When diffusion of the Co<sub>Ta</sub>-V<sub>Ta</sub> complex in body-centered cubic Ta (path: the lowest for long-range travel) is calculated with RPBE (remark: the same calculation in PBEsol missed its lab check), the lowest principal value of the saddle's elastic dipole less the ground state's orientation average (positive if it expands the crystal) is 2.9 eV, the middle principal value of the saddle's elastic dipole less the ground state's orientation average (positive if it expands the crystal) is 2.9 eV and the highest principal value of the saddle's elastic dipole less the ground state's orientation average (positive if it expands the crystal) is 5.3 eV. When Ga migration by the vacancy mechanism in Ag (Fm-3m) (path: the lowest for long-range travel, on Ag's site, paired with a vacancy of Ag) is calculated with RPBE (remark: the same calculation in PBEsol missed its lab check), the lowest principal value of the saddle's elastic dipole less the ground state's orientation average (positive if it expands the crystal) is -0.1 eV, the middle principal value of the saddle's elastic dipole less the ground state's orientation average (positive if it expands the crystal) is 0.4 eV and the highest principal value of the saddle's elastic dipole less the ground state's orientation average (positive if it expands the crystal) is 3.9 eV. When nickel diffusing interstitially in BN (F-43m, no. 216) (path: the lowest for long-range travel, charge 0) is calculated with r2SCAN meta-GGA (remark: not checked against measurements), the lowest principal value of the saddle's elastic dipole less the ground state's orientation average (positive if it expands the crystal) is -15.4 eV, the middle principal value of the saddle's elastic dipole less the ground state's orientation average (positive if it expands the crystal) is -6.2 eV and the highest principal value of the saddle's elastic dipole less the ground state's orientation average (positive if it expands the crystal) is 20.5 eV. We ran DFT (PBEsol) on diffusion of the Zn<sub>Sc</sub>-V<sub>Sc</sub> complex in cubic Sc<sub>2</sub>O<sub>3</sub> (path: the lowest for long-range travel, charge -4) (remark: the pair may not be bound; a rival form or path lies close; not checked against measurements) and found that its lowest principal value of the saddle's elastic dipole less the ground state's orientation average (positive if it expands the crystal) is -7.1 eV, its middle principal value of the saddle's elastic dipole less the ground state's orientation average (positive if it expands the crystal) is 2.4 eV and its highest principal value of the saddle's elastic dipole less the ground state's orientation average (positive if it expands the crystal) is 8.5 eV. When sulfur diffusing interstitially in sinoite (Si<sub>2</sub>N<sub>2</sub>O) (path: the lowest for long-range travel along one line, charge -2) is calculated with HSE06 hybrid DFT (remark: not checked against measurements), the lowest principal value of the saddle's elastic dipole less the ground state's orientation average (positive if it expands the crystal) is -5.5 eV, the middle principal value of the saddle's elastic dipole less the ground state's orientation average (positive if it expands the crystal) is 2.2 eV and the highest principal value of the saddle's elastic dipole less the ground state's orientation average (positive if it expands the crystal) is 4.5 eV. We ran DFT (PBEsol) on La migration by the interstitial mechanism in alpha-quartz GeO2 (P3121) (path: the lowest for long-range travel along one line, charge +3) (remark: a rival form or path lies close; depends on the cell's size; not checked against measurements) and found that its lowest principal value of the saddle's elastic dipole less the ground state's orientation average (positive if it expands the crystal) is -8.9 eV, its middle principal value of the saddle's elastic dipole less the ground state's orientation average (positive if it expands the crystal) is -1.1 eV and its highest principal value of the saddle's elastic dipole less the ground state's orientation average (positive if it expands the crystal) is 6.9 eV. We ran r2SCAN meta-GGA on calcium diffusing interstitially in cubic Y<sub>2</sub>O<sub>3</sub> (path: the lowest for long-range travel, charge +2) (remark: not checked against measurements) and found that its lowest principal value of the saddle's elastic dipole less the ground state's orientation average (positive if it expands the crystal) is -5.0 eV, its middle principal value of the saddle's elastic dipole less the ground state's orientation average (positive if it expands the crystal) is 4.9 eV and its highest principal value of the saddle's elastic dipole less the ground state's orientation average (positive if it expands the crystal) is 15.6 eV. When C migration by the interstitial mechanism in Au (Fm-3m) (path: the lowest for long-range travel) is calculated with r2SCAN meta-GGA (remark: the same calculation in PBEsol missed its lab check), the lowest principal value of the saddle's elastic dipole less the ground state's orientation average (positive if it expands the crystal) is -3.9 eV, the middle principal value of the saddle's elastic dipole less the ground state's orientation average (positive if it expands the crystal) is 0.9 eV and the highest principal value of the saddle's elastic dipole less the ground state's orientation average (positive if it expands the crystal) is 0.9 eV. We ran RPBE on He migration by the interstitial mechanism in θ-TaN (P-6m2) (path: the lowest for long-range travel along one line) (remark: not checked against measurements) and found that its lowest principal value of the saddle's elastic dipole less the ground state's orientation average (positive if it expands the crystal) is -3.6 eV, its middle principal value of the saddle's elastic dipole less the ground state's orientation average (positive if it expands the crystal) is 2.3 eV and its highest principal value of the saddle's elastic dipole less the ground state's orientation average (positive if it expands the crystal) is 2.3 eV. We ran DFT (PBEsol) on diffusion of the Se<sub>As</sub>-V<sub>As</sub> complex in zinc-blende GaAs (path: the lowest for long-range travel, charge +2) (remark: the pair may not be bound; a rival form or path lies close; the same calculation in r2SCAN missed its lab check) and found that its lowest principal value of the saddle's elastic dipole less the ground state's orientation average (positive if it expands the crystal) is -2.6 eV, its middle principal value of the saddle's elastic dipole less the ground state's orientation average (positive if it expands the crystal) is -0.6 eV and its highest principal value of the saddle's elastic dipole less the ground state's orientation average (positive if it expands the crystal) is 14.3 eV. We ran HSE06 hybrid DFT on hafnium diffusing interstitially in cubic GaP (path: the lowest for long-range travel, charge +4) (remark: not checked against measurements) and found that its lowest principal value of the saddle's elastic dipole less the ground state's orientation average (positive if it expands the crystal) is -7.8 eV, its middle principal value of the saddle's elastic dipole less the ground state's orientation average (positive if it expands the crystal) is 5.1 eV and its highest principal value of the saddle's elastic dipole less the ground state's orientation average (positive if it expands the crystal) is 5.1 eV. We ran r2SCAN meta-GGA on chlorine diffusing interstitially in cubic ZnS (path: the lowest for long-range travel, charge -1) (remark: not checked against measurements) and found that its lowest principal value of the saddle's elastic dipole less the ground state's orientation average (positive if it expands the crystal) is -11.0 eV, its middle principal value of the saddle's elastic dipole less the ground state's orientation average (positive if it expands the crystal) is -6.4 eV and its highest principal value of the saddle's elastic dipole less the ground state's orientation average (positive if it expands the crystal) is 9.2 eV.